{"formula": "Q³ α-cristobalite SiO2(101) surface (4.9 SiOH nm⁻²)", "case": "band of the Si-O stretch of O bonded to Hf and Si (mixed with the Hf-O stretch of O bonded to Hf and Si; one mode per cell) at the reacting site after the step O-HfCl3* + H2 → O-HfHCl2* + HCl (earlier: HfCl4 binds at O-H and loses Cl as HCl), A_cell = 1.6 nm²", "xc": "DFT-PBEsol", "remark": "not checked against measurements; the product may have lower forms", "infrared intensity (per cell, field normal to the surface) [km/mol]": 290}
{"formula": "uncovered (0001) face of ruthenium", "case": "band of the symmetric Ru-N stretch of N bonded to C and three Ru (mixed with the motion of the slab's own bonds; one mode per cell) at the reacting site after the step NMe2* → NMe* + CH3* (earlier: NMe2 is adsorbed alone), A_cell = 1.0 nm²", "xc": "r²SCAN+rVV10", "remark": "not checked against measurements; the product may have lower forms", "infrared intensity (per cell, field normal to the surface) [km/mol]": 0.1}
{"formula": "a-InGaZnO4 with 6.9 surface OH sites per nm²", "case": "band of the bend of OH bonded to Ga and In (one mode per cell) at the reacting site before the step O-Si(SiCl3)Cl2* + H2O → O-Si(SiCl3)Cl(OH)* + HCl (earlier: Si2Cl6 binds at O-H and loses Cl as HCl; SiCl3 = trichlorosilyl), A_cell = 1.2 nm²", "xc": "DFT-PBEsol", "remark": "not checked against measurements; one small patch, and a learned potential made the glass; rough, from few k-points", "infrared intensity (per cell, summed over both in-plane directions) [km/mol]": 240}
{"formula": "(0001)-oriented β-Si3N4 with 6.0 NH2 and 6.0 NH surface species per nm²", "case": "band of the wag of NH2 bonded to Hf and Si (the lower in wavenumber of 2 such; one mode per cell) at the reacting site before the step N-HfCl2(NH2)* + NH3 → N-HfCl(NH2)2* + HCl (earlier: HfCl4 binds at N-H and loses Cl as HCl, then NH3 replaces the grafted group's Cl with NH2, releasing HCl), A_cell = 1.5 nm²", "xc": "rev-vdW-DF2", "remark": "not checked against measurements", "infrared intensity (per cell, field normal to the surface) [km/mol]": 53}
{"formula": "silicon (001) (clean, 2x1 reconstruction)", "case": "band of the Ge-B stretch of BH2 bonded to two Ge (the lower in wavenumber of 2 such; one mode per cell) at the reacting site after the step BH3(g) → BH2* + H* (at the two atoms of one dimer (bare Ge and bare Ge)), A_cell = 2.4 nm²", "xc": "rev-vdW-DF2", "remark": "not checked against measurements; the product may have lower forms", "infrared intensity (per cell, field normal to the surface) [km/mol]": 0.0}
{"formula": "Mo(110), with half a layer of O in threefold hollows (2×1)", "case": "band of the torsion of CH3 bonded to N (one mode per cell) at the reacting site after the step SiMe3(NMe2) → SiMe3* + NMe2*, 1.1 nm² cell", "xc": "rev-vdW-DF2", "remark": "not checked against measurements; the product may have lower forms", "infrared intensity (per cell, field normal to the surface) [km/mol]": 0.1}
{"formula": "uncovered (111) face of iridium", "case": "band of the rock of CH3 bonded to Si (mixed with the antisymmetric Si-C stretch of CH3 bonded to Si; the 2nd highest in wavenumber of 3 such; 2 modes per cell) at the reacting site before the step SiMe3* → SiMe2* + Me* (earlier: SiMe3(NMe2) dissociates at its bond to NMe2), A_cell = 1.0 nm²", "xc": "DFT-PBEsol", "remark": "not checked against measurements", "infrared intensity (per cell, field normal to the surface) [km/mol]": 0.1}
{"formula": "bare (-111) surface of monoclinic HfO2", "case": "band of the antisymmetric Si-C stretch of CH3 bonded to Si (mixed with the rock of CH3 bonded to Si; 2 modes per cell) at the reacting site after the step SiMe3(NMe2) → SiMe3* + NMe2*, A_cell = 1.3 nm²", "xc": "r²SCAN+rVV10", "remark": "not checked against measurements; the product may have lower forms", "infrared intensity (per cell, field normal to the surface) [km/mol]": 0.1}
{"formula": "α-Al2O3(0001) (hydroxylated, bridging OH: 15.3 nm⁻²)", "case": "band of the scissor of CH2 bonded to two C (mixed with the bend of CH bonded to two C and Ru; 2 modes per cell) at the reacting site after the step Ru(chd)(CO)3 → Ru(chd)(CO)2* + CO (chd = 1,3-cyclohexadiene), A_cell = 1.4 nm²", "xc": "r²SCAN+rVV10", "remark": "not checked against measurements; the product may have lower forms", "infrared intensity (per cell, field normal to the surface) [km/mol]": 2.5}
{"formula": "uncovered (111) face of rhodium", "case": "band of the symmetric N-H stretch of NH2 bonded to N and Rh (one mode per cell) at the reacting site after the step N2H4 → NHNH2* + H* (N2H4 dissociates at a bond to H), A_cell = 1.0 nm²", "xc": "r²SCAN+rVV10", "remark": "not checked against measurements; the product may have lower forms", "infrared intensity (per cell, field normal to the surface) [km/mol]": 0.0}